Computed values

Q: What does PBEsol with a finer k-mesh on r2SCAN+rVV10 geometries give for a shorted capacitor of wurtzite AlN (0001) between Ti-ended TiB2(0001) electrodes (8 cation planes thick, AlB2-type TiB2 strained to fit the film, abrupt single-domain model) (remark: the same calculation in r2SCAN+rVV10 missed its lab check; includes any change in the interface's bonding)?
A: The change in the interfacial barrier E_C − E_F on ferroelectric switching (P away from minus toward the electrode) is -1.88 eV.

Q: What does r2SCAN+rVV10 on rescaled r2SCAN geometries give for F_i in RuSi (space group Pm-3m, #221) (p(HF) = p(H2) = 1 bar, assuming no compound formation) (remark: not checked against measurements)?
A: The log10 of the fluorine solubility (atoms per host atom) at 100 °C is -73.4, the log10 of the fluorine solubility (atoms per host atom) at 400 °C is -42.6 and the log10 of the fluorine solubility (atoms per host atom) at 800 °C is -28.3.

Task: estimate the rev-vdW-DF2 result for the reaction Co(CO)* → Co* + CO* on Al/Co-terminated CoAl(110) (remark: this method puts whole depositions too far uphill; the program warned about an electronic state).
Answer: ΔE_rxn (species adsorbed separately) -0.53 eV

Q: What does DFT-PBEsol give for the Si adatom on Si-terminated W5Si3-type W5Si3(101) (lowest-energy surface reconstruction found within the (1×1) cell) (remark: the same calculation in r2SCAN missed its lab check on pure metals' adatoms; a lower form of the defect may exist)?
A: The E_m∥, migration barrier in the [-1-11] direction is 1.27 eV and the effective diffusion barrier along [-1-11], formation energy plus migration barrier, stoichiometric crystal at 300 °C is 1.56 eV.

Q: What does HSE06-D3(BJ)//r2SCAN+rVV10 give for the etch step (*O)3Si(CH3) + O(g) → (*O)3Si(CH2•) + OH(g) (O• taking H) on hydroxylated α-cristobalite SiO2(101) surface with a single-silanol density of 4.9 OH/nm² (surface unit cell of 1.63 nm²) (remark: this method missed its lab check on barriers; semilocal DFT tends to lower or remove radicals' barriers)?
A: The energy barrier from the adsorbed state is 0.20 eV, the E_TS − E_separated reactants is 0.03 eV, the barrier for the reverse step, starting from the adsorbed products is 0.45 eV and the overall activation barrier including product desorption (maximum energy increase from any state to a subsequent one) is 0.45 eV.

Q: What does DFT-r2SCAN give for interstitial H near the interface of nitrided SiO2 on the polar faces of 4H-SiC (1.2 Å into the amorphous SiO2 from interface 2, the C face, (000-1), of 4H-SiC against nitrided SiO2, bonded to 1 N at charge +1, bonded to 1 C at charge -1, Fermi level at the VBM of 4H-SiC, against H2 molecules) (remark: one site in one model; its depth differs with its charge; not checked against measurements)?
A: The defect formation energy in charge state +1 is -1.06 eV.

Task: estimate the r2SCAN ΔSCF result for an In atom (with a share of the trapped electrons; neighbours O at 2.21, 2.25, 2.28, 2.28 and 2.35 Å; nearest metal Ga at 2.81 Å; 1.78 Å from the defect) at an O vacancy (charge 0; the missing O was bonded to 2 In and 1 Ga; nearest metals Ga at 1.6 Å, In at 1.8 Å, In at 2.4 Å, Ga at 3.3 Å and Zn at 3.4 Å) in a-InGaZnO4 model prepared by cooling at 3 K/ps (remark: not checked against measurements; a learned potential made the glass).
Answer: E_B(In 3d) − ⟨E_B(In 3d, defect-free film)⟩ -0.24 eV

Q: What does DFT-r2SCAN give for a Zn atom (bonded to 4 O; 3.62 Å from the defect) at an O vacancy holding two H (charge +2; as one H on metal and a hydroxyl; the missing O was bonded to 1 In, 1 Ga and 1 Zn; nearest metals Ga at 1.8 Å, Zn at 2.1 Å, In at 2.1 Å, Ga at 3.0 Å and Zn at 3.6 Å) in amorphous In-Ga-Zn-O (In:Ga:Zn = 2:1:1) (remark: such values missed their lab check; a learned potential made the glass; includes a lasting rearrangement of the glass)?
A: The ⁶⁷Zn quadrupolar coupling constant C_Q is -35.4 MHz and the quadrupolar asymmetry parameter η_Q is 0.56.

Q: What does HSE06 (partly with r2SCAN force constants) + T-matrix and Boltzmann transport give for Ta_Ga in GaP (1×10^20 uncharged defects per cm³, each with 2 unpaired electrons) (remark: the same calculation in r2SCAN missed its lab check; leaves out scattering by the defect's spin or reorientation; from a small supercell, whose images affect the defect strongly)?
A: The lattice contribution to the thermal conductivity at 200 K is 53.0 W m-1 K-1, the lattice contribution to the thermal conductivity at 400 K is 29.9 W m-1 K-1 and the lattice contribution to the thermal conductivity at 600 K is 21.6 W m-1 K-1.

Q: What does ωB97M-V/C-PCM//B3LYP-D4 give for the aqueous cleavage of the Si-O bond of Si(OH)-O at a bridgehead of the cage Si(OSiH2O)3SiH (a cluster model of SiO2) by HF2⁻ (1 M etchant, 3 more waters treated explicitly, associative channel) (remark: this method missed its lab check)?
A: The Gibbs free energy barrier at 25 °C (largest rise from the reactants or any preceding minimum) is 43.1 kJ/mol and the log₁₀(k_TST/s⁻¹) per bond (25 °C, [etchant] = 1 M) is 5.2.

Q: What does HSE06-D3(BJ) on r2SCAN+rVV10 geometries give for one P atom on free-standing pristine monolayer h-BN (where it lands)?
A: The M_tot (spin) is 3 Bohr magnetons and the theoretical zone-center energy gap in a periodic sheet of 72 atoms is 3.55 eV.

Task: estimate the rev-vdW-DF2 result for the band of the Si-Si stretch of Si bonded to C, two Cl and Si (mixed with the symmetric Si-Cl stretch of Cl bonded to Si; motion of the slab's own bonds; one mode per cell) at the reacting site after the step Si-H* + Si(nPr)Cl3 → Si-Si(nPr)Cl2* + HCl on Si(100)-(2×1), with one H on each dimer atom (1.2 nm² cell) (remark: not checked against measurements; the product may have lower forms).
Answer: IR intensity per cell with the field normal to the surface 0.5 km/mol

Q: What does DFT-r2SCAN give for a Zn atom (bonded to 4 O; 3.94 Å from the defect) at interstitial H (charge +1; as a hydroxyl; nearest metals Zn at 2.4 Å, Zn at 2.5 Å, Zn at 2.5 Å, Zn at 2.6 Å and Ga at 2.8 Å) in amorphous In-Ga-Zn-O (In:Ga:Zn = 1:3:6) (remark: not checked against measurements; a learned potential made the glass; without the cell's charged background, about 0.2 eV higher per unit of positive charge; with the core hole its sign may differ)?
A: The initial-state contribution to the Zn 1s binding energy shift from the average over Zn atoms in the defect-free film is -0.16 eV and the initial-state Zn 1s core-level binding energy shift relative to the same atom in the defect-free structure is 0.04 eV.

Q: What does scalar-relativistic MP2 give for a single gas-phase pair of neutral Ni and Re atoms (lowest electronic state obtained, classical binary collision, repulsive part of the potential only, energy in the centre-of-mass frame) (remark: not checked against measurements; less sure, as one determinant describes the pair poorly; far from CCSD(T), as second order isn't enough)?
A: The MTCS at 100 eV is 4.04 Å².

Task: estimate the CCSD(T)//ωB97X-D3(BJ) result for the silylation channel of the gas-phase HfCl4 + SiH4 reaction leading to Hf(SiH3)Cl3 + HCl (remark: not checked against measurements).
Answer: enthalpy change from reactants to products at 298 K 201.0 kJ/mol

Q: What does optB88-vdW//rev-vdW-DF2 give for the reaction CH2NH* → CHNH* + H* on Ru(0001) (remark: not checked against measurements)?
A: The ΔE_rxn (species adsorbed separately) is -0.38 eV.

Task: estimate the LAK on r2SCAN geometries result for a Zn atom (bonded to 4 O at 1.93 to 2.04 Å) in amorphous In-Zn oxide (In:Zn = 1:3) (defect-free, quenched sample 1) (remark: such values missed their lab check; a learned potential made the glass).
Answer: ⁶⁷Zn quadrupolar coupling constant C_Q 23.5 MHz

Q: What does DFT-HSE06 give for polar orthorhombic (Pca2_1) ZrO2, Al on 6.25% of cation sites, Y on 6.25% of cation sites, compensating O vacancies on 3.12% of O sites (zero pressure, one Zr28Al2Y2O62 SQS) (remark: a more distorted form of the stress-free polar phase is lower)?
A: The mean static dielectric constant at fixed strain is 25.2, the static dielectric constant along the long a axis at fixed strain is 19.8, the ε_22^S (static) is 27.3 and the clamped static relative permittivity along the polar axis c is 28.6.

Q: What does transition-state theory on rev-vdW-DF2//r2SCAN+rVV10 give for the reaction O-H* + Ru(EtCp)2 → O-Ru(EtCp)* + EtCpH (Ru(EtCp)2 = bis(ethylcyclopentadienyl)ruthenium) at a full inhibitor layer of aniline (bound by aniline + OH* → C6H6N* + H2O; 2.7 per nm²), less one molecule per cell, on amorphous TiO2 with 4.1 OH per nm² (1.46 nm² cell, gas at 10 Pa) (remark: not checked against measurements; one patch of a glass that a learned potential made; the separated products may be too high; with estimated vibrations)?
A: The E_A (Arrhenius) for volatile product desorption at 250 °C is 0.82 eV and the 250 °C desorption rate constant of the gaseous product, as log10(k/s⁻¹) is 10.4.

Task: estimate the rev-vdW-DF2 result for a stack of α-In2Se3 (fourfold side down), α-In2Se3 (fourfold side down) and α-In2Se3 (fourfold side up) (bottom to top) in AbBcA BaAcB AcBbA stacking (site letters run upward through the stack, cations lowercase and anions uppercase) (remark: not checked against measurements; rough, as the gap is nearly or fully closed).
Answer: average electrostatic potential at the atoms of layer 2 relative to those of layer 1 (layers numbered from the bottom) -759.3 mV and average electrostatic potential at the atoms of layer 3 relative to those of layer 2 (layers numbered from the bottom) 86.6 mV

Q: What does r2SCAN+rVV10 give for AlN in the flat-layer P6_3/mmc-type hexagonal structure (planarity imposed), 16.7% of cation sites occupied by La (Al40La8N48 SQS supercell, one configuration, coherent with wurtzite (0001) at +1% biaxial strain) (remark: not checked against measurements)?
A: The a lattice parameter is 3.278 Å and the c-axis length is 5.007 Å.

Q: What does r2SCAN+rVV10 give for SiF4 adsorbed on bare rutile SnO2(110) (coverage 0.78 per nm², intact) (remark: not checked against measurements; depends on the slab's thickness; at best metastable, as a reacted form is lower in r2SCAN+rVV10)?
A: The adsorbate binding energy E_b (more negative = stronger binding) is -0.98 eV.

Q: What does DFT-r2SCAN give for an O atom (bonded to 4 In; 2.79 Å from the defect) at an O vacancy holding one H (charge +1; as H on metal; the missing O was bonded to 3 In and 1 Zn; nearest metals In at 2.0 Å, Zn at 2.5 Å, In at 2.6 Å, In at 2.8 Å and In at 3.0 Å) in amorphous InZnO_x (In/Zn = 5/1) (remark: not checked against measurements; a learned potential made the glass; without the cell's charged background, about 0.2 eV higher per unit of positive charge; with the core hole its sign may differ)?
A: The initial-state contribution to the O 1s binding energy shift from the average over O atoms in the defect-free film is 0.53 eV and the initial-state O 1s core-level binding energy shift relative to the same atom in the defect-free structure is 0.32 eV.

Q: What does RPBE on rescaled r2SCAN geometries give for a free-standing 1.47 nm diameter [100] nanowire of IrAl (space group Pm-3m, #221) (38 atoms/cell, cell formula Al19Ir19, 300 K, I ∥ wire axis) (remark: not checked against measurements)?
A: The ballistic conductance at -0.2 eV relative to the Fermi level is 14.8 G₀, the ballistic conductance at -0.1 eV relative to the Fermi level is 13.7 G₀, the ballistic conductance at +0.1 eV relative to the Fermi level is 15.0 G₀ and the ballistic conductance at +0.2 eV relative to the Fermi level is 14.9 G₀.